Simulation summary

We ran r2SCAN+rVV10 on t-Hf$_{0.5}$Zr$_{0.5}$O$_{2}$:Fe (P42/nmc) with 18.8% Fe on the cation sublattice and 4.69% charge-compensating V_O on the O sublattice (stress-free, one quasi-random Hf13Zr13Fe6O61 cell) (remark: the tetragonal cell is distorted, and is tetragonal only on average) and found that its density is 7.590 g/cm³ and its effective polar phonon frequency is 265 cm-1.
We ran r2SCAN+rVV10 on polar orthorhombic (Pca21) Hf0.5Zr0.5O2 with Al on 3.12% of the cation sites, Y on 3.12% of the cation sites and compensating vacancies on 1.56% of the O sites (stress-free, one quasi-random Hf15Zr15AlYO63 cell) and found that its density is 7.962 g/cm³ and its effective polar phonon frequency is 302 cm-1.
We ran r2SCAN+rVV10 on wurtzite Al0.75Sc0.25N with Ga on 8.33% of the cation sites ((0001) film at +2% biaxial strain, one quasi-random Al32Sc12Ga4N48 cell) and found that its density is 3.537 g/cm³, its effective polar phonon frequency (perpendicular to c) is 593 cm-1 and its effective polar phonon frequency (along c) is 477 cm-1.
We ran r2SCAN+rVV10 on wurtzite AlN with Li on 12.5% of the cation sites and P on 12.5% of the cation sites (stress-free, one quasi-random Al36Li6P6N48 cell) and found that its density is 3.160 g/cm³, its effective polar phonon frequency (perpendicular to c) is 591 cm-1 and its effective polar phonon frequency (along c) is 538 cm-1.
When solid Rh(C11H18P)(CO) (C11H18P has SMILES CCP(CC)CCc1cc[cH-]c1) (molecular crystal, space group Pna21, 4 formula units per primitive cell) is calculated with rev-vdW-DF2, the density is 1.670 g/cm³, the shortest lattice constant is 9.886 Å, the middle lattice constant is 10.988 Å and the longest lattice constant is 11.432 Å.
When the amorphous phase of YSi (melt-quenched) is calculated with GGA-PBEsol (remark: a learned potential made the glass), the density is 4.35 g/cm³ and the volume change from the Cmcm crystal with as many atoms (uncertain by 0.5 points or more) is 6.0 %.
When tetragonal (P42/nmc) HfO$_{2}$ co-doped with La on 6.25% and Sc on 6.25% of the cation sites, with compensating vacancies on 3.12% of the O sites (stress-free, one quasi-random Hf28La2Sc2O62 cell) is calculated with r2SCAN+rVV10 (remark: the tetragonal cell is distorted, and is tetragonal only on average), the density is 9.880 g/cm³ and the effective polar phonon frequency is 226 cm-1.
We ran r2SCAN+rVV10 on the polar Pca2₁ phase of HfO$_{2}$ with 3.12 cat.% Ca and compensating vacancies on 1.56% of O sites ((001) film at +1% biaxial strain, one quasi-random Hf31CaO63 cell) and found that its density is 10.122 g/cm³ and its effective polar phonon frequency is 296 cm-1.
We ran r2SCAN+rVV10 on the polar Pca2₁ phase of HfO$_{2}$ with 6.25 cat.% Ba and compensating vacancies on 3.12% of O sites ((001) film at 0% biaxial strain, one quasi-random Hf30Ba2O62 cell) and found that its density is 10.179 g/cm³ and its effective polar phonon frequency is 297 cm-1.
We ran r2SCAN+rVV10 on the polar Pca2₁ phase of Hf$_{0.5}$Zr$_{0.5}$O$_{2}$ with 12.5 cat.% Sm and compensating vacancies on 3.12% of O sites (stress-free, one quasi-random Hf14Zr14Sm4O62 cell) (remark: the polar phase is strongly distorted) and found that its density is 8.106 g/cm³ and its effective polar phonon frequency is 265 cm-1.
When monoclinic (P21/c) Hf0.5Zr0.5O2 with Ca on 6.25% of the cation sites and W on 6.25% of the cation sites (stress-free, one quasi-random Hf14Zr14Ca2W2O64 cell) is calculated with r2SCAN+rVV10, the density is 7.849 g/cm³ and the effective polar phonon frequency is 336 cm-1.
We ran r2SCAN+rVV10 on Y-doped monoclinic Hf$_{0.5}$Zr$_{0.5}$O$_{2}$ (P21/c) with Y on 6.25% of cation sites and charge-compensating vacancies on 1.56% of O sites (clamped to the polar phase's (111) plane at +3% biaxial strain, in its own lowest orientation, one quasi-random Hf15Zr15Y2O63 cell) and found that its density is 7.892 g/cm³ and its effective polar phonon frequency is 334 cm-1.
When randomly distributed substitutional O on N sites in HfN (Fm$\bar{3}$m, #225) (12.0 per 100 lattice sites, or 24% of the N sites) is calculated with GGA-PBEsol, the density is 14.1 g/cm³ and the volume change from the perfect crystal with as many sites (uncertain by 0.5 points or more) is 0.2 %.
We ran r2SCAN+rVV10 on the polar Pca2₁ phase of Hf$_{0.5}$Zr$_{0.5}$O$_{2}$ with 6.25 cat.% Er and compensating vacancies on 1.56% of O sites ((001) film at 0% biaxial strain, one quasi-random Hf15Zr15Er2O63 cell) and found that its density is 8.264 g/cm³ and its effective polar phonon frequency is 304 cm-1.
We ran r2SCAN+rVV10 on tetragonal (P42/nmc) ZrO2 with Sc on 6.25% of the cation sites and compensating vacancies on 1.56% of the O sites (clamped to the polar phase's (001) plane at -3% biaxial strain, in its own lowest orientation, one quasi-random Zr30Sc2O63 cell) and found that its density is 6.089 g/cm³ and its effective polar phonon frequency is 249 cm-1.
When polar orthorhombic (Pca21) ZrO2 with Gd on 6.25% of the cation sites and compensating vacancies on 1.56% of the O sites ((111) film at +1% biaxial strain, one quasi-random Zr30Gd2O63 cell) is calculated with r2SCAN+rVV10, the density is 6.050 g/cm³ and the effective polar phonon frequency is 276 cm-1.
When monoclinic (P21/c) ZrO2 with Ca on 3.12% of the cation sites and compensating vacancies on 1.56% of the O sites (clamped to the polar phase's (001) plane at -3% biaxial strain, in its own lowest orientation, one quasi-random Zr31CaO63 cell) is calculated with r2SCAN+rVV10, the density is 5.959 g/cm³ and the effective polar phonon frequency is 372 cm-1.
We ran GGA-PBEsol on randomly placed S atoms on C sites in WC (P-6m2) (2.9 per 100 lattice sites, or 6% of the C sites) and found that its density is 15.6 g/cm³ and its volume change from the perfect crystal with as many sites (uncertain by 0.5 points or more) is 2.0 %.
When wurtzite GaN with Be on 16.7% of the cation sites and Si on 16.7% of the cation sites (stress-free, one quasi-random Ga32Be8Si8N48 cell) is calculated with r2SCAN+rVV10, the density is 5.362 g/cm³, the effective polar phonon frequency (perpendicular to c) is 569 cm-1 and the effective polar phonon frequency (along c) is 557 cm-1.
When P21/c ZrO$_{2}$ co-doped with 6.25% Y and 3.12% Ti on the cation sublattice, charge-compensated by vacancies on 1.56% of O sites (stress-free, one quasi-random Zr29Y2TiO63 cell) is calculated with r2SCAN+rVV10, the density is 5.705 g/cm³ and the effective polar phonon frequency is 344 cm-1.
We ran r²SCAN on amorphous-phase W$_{39}$Si$_{23}$N$_{38}$ (without spin) (remark: not checked against measurements; a learned potential made the glass) and found that its density is 10.99 g/cm³ and its density of states at the Fermi level is 0.27 states/(eV atom).
We ran r2SCAN+rVV10 on monoclinic (P21/c) ZrO2 (clamped to the polar phase's (011) plane at +1% biaxial strain, in its own lowest orientation) and found that its density is 5.869 g/cm³ and its effective polar phonon frequency is 334 cm-1.
We ran GGA-PBEsol on randomly distributed substitutional Al on Ta sites in TaC (Fm$\bar{3}$m, #225) (5.8 per 100 lattice sites, or 12% of the Ta sites) and found that its density is 13.4 g/cm³ and its volume change from the perfect crystal with as many sites (uncertain by 0.5 points or more) is -1.3 %.
When polar orthorhombic (Pca21) HfO2 with Mg on 3.12% of the cation sites and compensating vacancies on 1.56% of the O sites ((111) film at -2% biaxial strain, one quasi-random Hf31MgO63 cell) is calculated with r2SCAN+rVV10, the density is 10.519 g/cm³ and the effective polar phonon frequency is 322 cm-1.